| crystal | case | method | remark | result |
|---|---|---|---|---|
| gaseous SbMe2(SMe) | name: (methanethiolato)dimethylantimony | B2GP-PLYP-D3(BJ)//ωB97X-D3(BJ) | not checked against measurements | ionization energy without geometry relaxation 8.38 eV; adiabatic ionisation potential (AIP) 7.84 eV; AEA 0.02 eV; anion vertical detachment energy 0.73 eV |
| gaseous Si(OH)3 | name: trihydroxosilicon | CCSD(T)//ωB97X-D3(BJ) | not checked against measurements | ionization energy without geometry relaxation 8.20 eV; adiabatic ionisation potential (AIP) 6.70 eV; EA_v 0.71 eV; AEA 1.36 eV; anion vertical detachment energy 2.22 eV |
| gaseous La(vinyl)Cl2 | name: dichloro(vinyl)lanthanum | B2GP-PLYP-D3(BJ)//ωB97X-D3(BJ) | not checked against measurements | ionization energy without geometry relaxation 9.48 eV; adiabatic ionization energy (AIE) including structural rearrangement of the cation 8.25 eV; EA_v 0.93 eV; AEA 1.08 eV; anion vertical detachment energy 1.22 eV |
| gaseous GeF4(thf) | name: tetrafluoro(tetrahydrofuran)germanium | B2GP-PLYP-D3(BJ)//ωB97X-D3(BJ) | not checked against measurements | ionization energy without geometry relaxation 11.44 eV; adiabatic ionization energy (cation is a weakly bound complex of fragments) 9.74 eV; adiabatic electron affinity (anion is a weakly bound complex of fragments) 1.10 eV; VDE (fragmented anion, loosely held together) 3.97 eV |
| gaseous GaHBr2 | name: dibromohydridogallium | ωB97M-V//ωB97X-D3(BJ) | - | ionization energy without geometry relaxation 10.68 eV |
| gaseous MgBr(NH2) | name: amidobromomagnesium | ωB97M-V//ωB97X-D3(BJ) | not checked against measurements | ionization energy without geometry relaxation 9.21 eV; adiabatic ionisation potential (AIP) 8.92 eV; EA_v 0.13 eV; AEA 0.56 eV; anion vertical detachment energy 1.26 eV |
| gaseous GeMe2F2 | name: difluorodimethylgermane | PBE0-D3(BJ)//ωB97X-D3(BJ) | not checked against measurements | ionization energy without geometry relaxation 11.08 eV; adiabatic ionisation potential (AIP) 10.40 eV |
| gaseous ZrF(NMe2)2 | name: bis(dimethylamido)fluorozirconium | r2SCAN-D4//ωB97X-D3(BJ) | not checked against measurements | ionization energy without geometry relaxation 5.90 eV; adiabatic ionisation potential (AIP) 5.84 eV; EA_v 0.13 eV; AEA 0.20 eV; anion vertical detachment energy 0.19 eV |